First-principles data

Crystal, Case, Method, Normal kinetic energy of the Cl atom at 9.96 fs [eV], Normal kinetic energy of the Cl atom at 21.62 fs [eV], Normal kinetic energy of the Cl atom at 35.15 fs [eV], Normal kinetic energy of the Cl atom at 48.12 fs [eV], Normal kinetic energy of the Cl atom at 65.86 fs [eV], Normal kinetic energy of the Cl atom at 82.27 fs [eV]
"(110) surface of aluminum, initially bare, with 2.2 chlorine atoms added per square nanometer", "recoil ejection of Cl from the surface, one trajectory with 5.266 eV imparted along the outward normal to the topmost atom, Cl, held to the surface by 1 Cl-Al bond, 0.90 nm² surface cell at 0 K", r2SCAN molecular dynamics, 4.44, 3.33, 2.45, 1.91, 1.46, 1.25